First-principles data

With PBE0, we obtain for CaCu2O2 [I41/amd] a total magnetic moment per atom of 0.0 μB/atom.
Calculations on NiRh2Se4 [C2/m] with G0W0@r2SCAN yield a hot-electron lifetime at 2 eV (G0W0) of 4.2 fs, a λ_IMFP of electrons at an energy of 2 eV (G0W0) of 1.4 nm, a λ_IMFP of electrons at an energy of 5 eV (G0W0) of 1.9 nm, a hot-hole lifetime at 2 eV (G0W0) of 4.1 fs and a hole λ_inel (2 eV, G₀W₀) of 0.44 nm.
Calculations on ZnBe3Te4 [P-43m] with DFT-r2SCAN yield a r2SCAN Boltzmann-transport lattice thermal conductivity κl along the best-conducting direction at room temperature of 24.44 W/mK.
With DFT-r2SCAN, we obtain for a cubic perovskite SrSnO3(110) slab a surface formation energy of 1.4 J m-2.
With strained cells' levels (r2SCAN, without spin-orbit coupling), we obtain for BaAgSeF [P4/nmm] (temperature: 300, bands: hse06, carriers: electrons, doping: 19) a CBM deformation potential E_def of 2.5 eV.
Measurements on RhTe2 (P-3m1) find a density of 8.26 g/cm³ (X-ray density). Calculations on CdI2-type RhTe2 with rev-vdW-DF2 yield a mass density of 8.20 g cm⁻³, a formation energy ΔEcp relative to the most competing phases of 27 meV per atom and a density of states at the Fermi level of 0.56 per eV per atom.
Calculations on a double perovskite Sr2YSbO6(11-3) slab with DFT-r2SCAN yield a surface formation energy of 1.4 J m-2.
With PBE0, we obtain for scheelite-type LiBiF4 a total magnetic moment per atom of 0.0 μB/atom.
Calculations on CaLa2Bi2 [P4/mbm] with DFT-r2SCAN (remark: only rough, in a semimetal) yield a ratio of the two largest principal plasma energies (smaller/larger) of 1.
Calculations on Cu2BeSnS4 [I-4] with DFT-HSE06 yield a theoretical direct band gap of 1.87 eV, a mass density of 4.28 g cm⁻³ and a formation energy ΔEcp relative to the most competing phases of -6 meV per atom.
Calculations on SrCu2GeSe4 [Ama2] with r2SCANh yield a mean atomic volume of 24 Å³/atom.
Calculations on MgHg4Te5 [I-4] with DFT-HSE06 yield a theoretical bandgap of 0.6 eV.
With DFT-r2SCAN, we obtain for a Ta5Ga3(411) slab [I4/mcm] a surface formation energy of 2.5 J m-2.
With r2SCAN with the gap of HSE06, with independent particles, we obtain for NaReF6 [P42/mcm] a thin-film extinction coefficient (k) at λ = 193 nm of 0.39 and a n (film, λ = 193 nm) of 2.02.
Calculations on NdAlGe [I41md] with Boltzmann equation in r2SCAN yield a proportion of κL due to wave-like phonon tunnelling at room temperature (Boltzmann equation, r2SCAN) of 0.79 % and an average relative linewidth ⟨Γ/ω⟩ at room temperature from the r2SCAN phonon Boltzmann equation of 0.65 %.
With r2SCAN+rVV10, we obtain for Tl4GeS4 [Cc] a total magnetic moment per atom of 0.0 μB/atom.